DFT results

amorphous In-Ga-Zn-O (In:Ga:Zn = 3:2:1), O atom (bonded to 2 In and 2 Ga; 3.22 Å from the defect) at an O vacancy (charge 0; the missing O was bonded to 2 In and 1 Ga; nearest metals In at 1.8 Å, In at 2.3 Å, Ga at 2.6 Å, Ga at 3.0 Å and Ga at 3.3 Å) by LAK on r²SCAN geometries (remark: such values missed their lab check; a learned potential made the glass; it may ionize in a larger cell) -> C_Q(¹⁷O) -2.50 MHz
amorphous oxide of In and Zn in the atomic ratio 2:1, O atom (bonded to 3 In and 1 Zn at 2.10 to 2.36 Å), undefected host, quenched structure no. 2 by LAK on r²SCAN geometries (remark: such values missed their lab check; a learned potential made the glass) -> C_Q(¹⁷O) 2.22 MHz
amorphous oxide of In and Ga in the atomic ratio 2:1, O atom (bonded to 4 In at 2.08 to 2.28 Å), undefected host, quenched structure no. 1 by r²SCAN with semicore states (remark: such values missed their lab check; a learned potential made the glass) -> C_Q(¹⁷O) -2.36 MHz
amorphous In-Ga-Zn oxide (In:Ga:Zn = 1:2:1), O atom (bonded to 1 Ga and 2 Zn; 3.26 Å from the defect) at an O vacancy holding one H (charge -1; as H on metal; the missing O was bonded to 1 Ga and 3 Zn; nearest metals Zn at 1.7 Å, Zn at 1.8 Å, Zn at 2.3 Å, Ga at 2.8 Å and In at 3.5 Å) by HSE06 on r²SCAN geometries (remark: such values missed their lab check; a learned potential made the glass; metals trap two of the electrons, and in HSE06 such forms are almost never as stable as charge +1) -> C_Q(¹⁷O) 3.93 MHz
amorphous In-Ga oxide (In:Ga = 3:1), O atom (bonded to 3 In and 1 Ga; 2.74 Å from the defect) at an O vacancy holding one H (charge -1; as H on metal; the missing O was bonded to 3 In and 1 Ga; nearest metals In at 2.0 Å, Ga at 2.1 Å, In at 2.5 Å, In at 3.3 Å and In at 3.6 Å) by LAK on r²SCAN geometries (remark: such values missed their lab check; a learned potential made the glass; it may ionize in a larger cell; metals trap two of the electrons, and in HSE06 such forms are almost never as stable as charge +1; includes a lasting rearrangement of the glass) -> C_Q(¹⁷O) 1.99 MHz
amorphous oxide of Ga and Zn in the atomic ratio 1:5, O atom (bonded to 3 Zn at 1.83 to 1.95 Å), undefected host, quenched structure no. 1 by r²SCAN with semicore states (remark: such values missed their lab check; a learned potential made the glass) -> C_Q(¹⁷O) 6.36 MHz
amorphous InGaZnO4 of low density (5.53 g/cm³), O atom (bonded to 1 In and 2 Ga; 2.66 Å from the defect) at interstitial H (charge -1; as H on metal; nearest metals In at 1.7 Å, Ga at 2.9 Å, In at 2.9 Å, Ga at 3.4 Å and Ga at 3.5 Å) by r2SCAN (remark: such values missed their lab check; a learned potential made the glass; usually not the lowest form at this charge; includes a lasting rearrangement of the glass) -> C_Q(¹⁷O) 3.80 MHz, EFG asymmetry parameter η 0.40
amorphous In2O3, O atom (bonded to 4 In at 2.23 to 2.26 Å), defect-free, quenched sample 4 by r²SCAN with semicore states (remark: such values missed their lab check; a learned potential made the glass) -> C_Q(¹⁷O) -1.96 MHz
amorphous In-Ga-Zn-O (In:Ga:Zn = 2:3:1), O atom (bonded to 1 In and 2 Ga; 2.58 Å from the defect) at an O vacancy (charge 0; the missing O was bonded to 2 In and 1 Ga; nearest metals In at 2.2 Å, In at 2.3 Å, Ga at 2.9 Å, In at 3.0 Å and Zn at 3.4 Å) by HSE06 on r²SCAN geometries (remark: such values missed their lab check; a learned potential made the glass; it may ionize in a larger cell) -> C_Q(¹⁷O) 5.88 MHz
amorphous In-Ga-Zn-O (In:Ga:Zn = 1:1:2), O atom (bonded to 4 Zn; 2.79 Å from the defect) at an O vacancy holding one H (charge -1; as H on metal; the missing O was bonded to 1 In, 1 Ga and 2 Zn; nearest metals In at 1.7 Å, In at 2.1 Å, Zn at 2.2 Å, Ga at 2.7 Å and Zn at 3.2 Å) by r2SCAN (remark: such values missed their lab check; a learned potential made the glass; metals trap two of the electrons, and in HSE06 such forms are almost never as stable as charge +1; includes a lasting rearrangement of the glass) -> C_Q(¹⁷O) -1.35 MHz, EFG asymmetry parameter η 0.31
amorphous In-Ga-Zn-O (In:Ga:Zn = 2:1:1), O atom (bonded to 2 In and 1 Ga at 1.81 to 2.12 Å), undefected host, quenched structure no. 6 by HSE06 on r²SCAN geometries (remark: such values missed their lab check; a learned potential made the glass) -> C_Q(¹⁷O) 5.84 MHz
amorphous In-Ga-Zn-O (In:Ga:Zn = 2:2:1), O atom (bonded to 1 In, 2 Ga and 1 Zn at 1.87 to 2.30 Å), undefected host, quenched structure no. 3 by LAK on r²SCAN geometries (remark: such values missed their lab check; a learned potential made the glass) -> C_Q(¹⁷O) -2.53 MHz
amorphous In-Ga-Zn oxide (In:Ga:Zn = 5:1:3), O atom (bonded to 2 In and 1 Ga; 2.76 Å from the defect) at an O vacancy holding one H (charge +1; as H on metal; the missing O was bonded to 1 Ga and 2 Zn; nearest metals Ga at 1.9 Å, Zn at 2.0 Å, Zn at 2.3 Å, In at 3.0 Å and Ga at 3.4 Å) by HSE06 on r²SCAN geometries (remark: such values missed their lab check; a learned potential made the glass) -> C_Q(¹⁷O) 5.07 MHz
amorphous oxide of In and Ga in the atomic ratio 1:5, O atom (bonded to 3 Ga at 1.81 to 2.07 Å), undefected host, quenched structure no. 1 by HSE06 on r²SCAN geometries (remark: such values missed their lab check; a learned potential made the glass) -> C_Q(¹⁷O) 6.44 MHz
amorphous In-Ga-Zn-O (In:Ga:Zn = 1:3:2), O atom (bonded to 3 Ga; 3.74 Å from the defect) at interstitial H (charge -1; as a hydroxyl; nearest metals Ga at 2.4 Å, Zn at 2.6 Å, In at 3.0 Å, Ga at 3.1 Å and Zn at 3.3 Å) by r2SCAN (remark: such values missed their lab check; a learned potential made the glass; metals trap two of the electrons, and in HSE06 such forms are almost never as stable as charge +1; includes a lasting rearrangement of the glass) -> C_Q(¹⁷O) 5.37 MHz, EFG asymmetry parameter η 0.13
amorphous In-Ga-Zn-O (In:Ga:Zn = 4:2:3), O atom (bonded to 2 In, 1 Ga and 1 Zn; 2.47 Å from the defect) at an O vacancy (charge 0; the missing O was bonded to 2 In and 2 Zn; nearest metals In at 2.1 Å, Zn at 2.1 Å, Zn at 2.6 Å, In at 3.2 Å and In at 3.5 Å) by HSE06 on r²SCAN geometries (remark: such values missed their lab check; a learned potential made the glass; it may ionize in a larger cell; includes a lasting rearrangement of the glass) -> C_Q(¹⁷O) 2.44 MHz
amorphous In-Ga-Zn oxide (In:Ga:Zn = 3:1:1), O atom (bonded to 1 In, 1 Ga and 2 Zn at 1.95 to 2.13 Å), defect-free, quenched sample 2 by HSE06 on r²SCAN geometries (remark: such values missed their lab check; a learned potential made the glass) -> C_Q(¹⁷O) 3.39 MHz
amorphous In-Ga-Zn oxide (In:Ga:Zn = 1:1:4), O atom (bonded to 1 Ga and 2 Zn; 3.57 Å from the defect) at interstitial H (charge -1; as a hydroxyl; nearest metals Zn at 2.4 Å, Zn at 2.6 Å, Zn at 2.6 Å, Ga at 2.7 Å and In at 2.7 Å) by LAK on r²SCAN geometries (remark: such values missed their lab check; a learned potential made the glass; the structure isn't a minimum in HSE06; it may ionize in a larger cell; metals trap two of the electrons, and in HSE06 such forms are almost never as stable as charge +1) -> C_Q(¹⁷O) 4.64 MHz
Ga2O3 with an amorphous structure, O atom (bonded to 3 Ga at 1.84 to 2.26 Å), undefected host, quenched structure no. 4 by LAK on r²SCAN geometries (remark: such values missed their lab check; a learned potential made the glass; the sign means little, as η is near 1) -> C_Q(¹⁷O) -4.31 MHz
amorphous In-Ga-Zn-O (In:Ga:Zn = 4:1:1), O atom (bonded to 2 Ga and 1 Zn at 1.81 to 1.95 Å), undefected host, quenched structure no. 2 by HSE06 on r²SCAN geometries (remark: such values missed their lab check; a learned potential made the glass) -> C_Q(¹⁷O) 5.56 MHz
amorphous In-Ga-Zn oxide (In:Ga:Zn = 1:3:6), O atom (bonded to 1 Ga and 2 Zn; 2.92 Å from the defect) at an O vacancy holding one H (charge +1; as H on metal; the missing O was bonded to 1 Ga and 3 Zn; nearest metals Zn at 1.8 Å, Zn at 1.9 Å, Zn at 2.3 Å, Ga at 2.8 Å and Zn at 3.3 Å) by HSE06 on r²SCAN geometries (remark: such values missed their lab check; a learned potential made the glass) -> C_Q(¹⁷O) 5.25 MHz
amorphous In-Ga-Zn-O (In:Ga:Zn = 2:1:2), O atom (bonded to 2 In, 1 Ga and 1 Zn at 1.84 to 2.33 Å), undefected host, quenched structure no. 2 by r2SCAN (remark: such values missed their lab check; a learned potential made the glass; the sign means little, as η is near 1) -> C_Q(¹⁷O) 3.58 MHz, EFG asymmetry parameter η 0.95
amorphous oxide of In and Zn in the atomic ratio 1:2, O atom (bonded to 3 In and 1 Zn; 3.31 Å from the defect) at interstitial H (charge -1; as H on metal; nearest metals Zn at 1.7 Å, Zn at 1.7 Å, Zn at 1.8 Å, Zn at 2.8 Å and In at 3.2 Å) by LAK on r²SCAN geometries (remark: such values missed their lab check; a learned potential made the glass; it may ionize in a larger cell; usually not the lowest form at this charge) -> C_Q(¹⁷O) 2.03 MHz
amorphous oxide of In and Ga in the atomic ratio 1:2, O atom (bonded to 2 In and 1 Ga; 2.90 Å from the defect) at an O vacancy (charge 0; the missing O was bonded to 4 In; nearest metals In at 1.9 Å, In at 2.1 Å, In at 2.2 Å, Ga at 3.3 Å and In at 3.6 Å) by LAK on r²SCAN geometries (remark: such values missed their lab check; a learned potential made the glass) -> C_Q(¹⁷O) 4.68 MHz